MgZnO2 (Pmc21) with Ga replacing 6.25% of the Mg atoms, i.e. 1.3×10²¹ Ga atoms per cm³, ordered alloy, neutral dopants in a periodic supercell, undoped r2SCAN lattice parameters, without SOC by HSE06 on r2SCAN geometries (remark: not checked against measurements) => dopant scattering potential for electrons (rms matrix element times cell volume, between states 0.74 Å⁻¹ apart and 1.26 eV from the band edge) 86 eV Å³